G0W0@r²SCAN run on diaspore-type ScO(OH) finished: calculated direct–fundamental quasiparticle gap difference (G₀W₀, electron–hole interaction neglected) = 0.06 eV
G0W0@r²SCAN run on LiAl₂NbO₆ (R3, no. 146) finished: calculated direct–fundamental quasiparticle gap difference (G₀W₀, electron–hole interaction neglected) = 0.06 eV
G0W0@r²SCAN run on Na₃Mg₂PBr₄ (R3̄m, no. 166) finished: calculated direct–fundamental quasiparticle gap difference (G₀W₀, electron–hole interaction neglected) = 0.15 eV
G0W0@r²SCAN run on K₂ZrSiO₅ (Cmcm, no. 63) finished: calculated direct–fundamental quasiparticle gap difference (G₀W₀, electron–hole interaction neglected) = 0.11 eV
G0W0@r²SCAN run on Ba₄S₃Cl₂ (R3̄m, no. 166) finished: calculated direct–fundamental quasiparticle gap difference (G₀W₀, electron–hole interaction neglected) = 0.14 eV
G0W0@r²SCAN run on sodalite-type AlPO₄ (P4̄3n, no. 218) finished: calculated direct–fundamental quasiparticle gap difference (G₀W₀, electron–hole interaction neglected) = 0.00 eV
G0W0@r²SCAN run on Na3Mg2PCl4 (R-3m) finished: calculated direct–fundamental quasiparticle gap difference (G₀W₀, electron–hole interaction neglected) = 0.29 eV
G0W0@r²SCAN run on MgSnF₆ (R3̄, no. 148) finished: calculated direct–fundamental quasiparticle gap difference (G₀W₀, electron–hole interaction neglected) = 0.00 eV
G0W0@r²SCAN run on HeAlF₃ (Pm3̄m, no. 221) finished: calculated direct–fundamental quasiparticle gap difference (G₀W₀, electron–hole interaction neglected) = 0.88 eV
G0W0@r²SCAN run on BaMgAsH (P31m, no. 157) finished: calculated direct–fundamental quasiparticle gap difference (G₀W₀, electron–hole interaction neglected) = 0.33 eV
G0W0@r²SCAN run on ZnNH (Pmn2₁, no. 31) finished: calculated direct–fundamental quasiparticle gap difference (G₀W₀, electron–hole interaction neglected) = 0.00 eV
G0W0@r²SCAN run on H₂SiO₂ (R3̄m, no. 166) finished: calculated direct–fundamental quasiparticle gap difference (G₀W₀, electron–hole interaction neglected) = 0.04 eV
G0W0@r²SCAN run on Na₃TaS₄ (P4̄2₁c, no. 114) finished: calculated direct–fundamental quasiparticle gap difference (G₀W₀, electron–hole interaction neglected) = 0.00 eV
G0W0@r²SCAN run on SrZn₂P₂ (P3̄m1, no. 164) finished: calculated direct–fundamental quasiparticle gap difference (G₀W₀, electron–hole interaction neglected) = 0.20 eV
G0W0@r²SCAN run on K₃Mg₂PCl₄ (R3̄m, no. 166) finished: calculated direct–fundamental quasiparticle gap difference (G₀W₀, electron–hole interaction neglected) = 0.11 eV
G0W0@r²SCAN run on tetragonal Ag₂HgI₄ finished: calculated direct–fundamental quasiparticle gap difference (G₀W₀, electron–hole interaction neglected) = 0.00 eV
G0W0@r²SCAN run on orthorhombic KMgCl₃ finished: calculated direct–fundamental quasiparticle gap difference (G₀W₀, electron–hole interaction neglected) = 0.00 eV
G0W0@r²SCAN run on NaLiO (P4/nmm, no. 129) finished: calculated direct–fundamental quasiparticle gap difference (G₀W₀, electron–hole interaction neglected) = 0.00 eV
G0W0@r²SCAN run on MgAl₂H₈ (C2/m, no. 12) finished: calculated direct–fundamental quasiparticle gap difference (G₀W₀, electron–hole interaction neglected) = 0.27 eV
G0W0@r²SCAN run on Y2MgGeO6 (P21/c) finished: calculated direct–fundamental quasiparticle gap difference (G₀W₀, electron–hole interaction neglected) = 0.00 eV
G0W0@r²SCAN run on Rb₂O₂ (Immm, no. 71) finished: calculated direct–fundamental quasiparticle gap difference (G₀W₀, electron–hole interaction neglected) = 0.05 eV
G0W0@r²SCAN run on NaBaH₃ (I4/mcm, no. 140) finished: calculated direct–fundamental quasiparticle gap difference (G₀W₀, electron–hole interaction neglected) = 0.00 eV
G0W0@r²SCAN run on SrB2O3F2 (P31m) finished: calculated direct–fundamental quasiparticle gap difference (G₀W₀, electron–hole interaction neglected) = 0.13 eV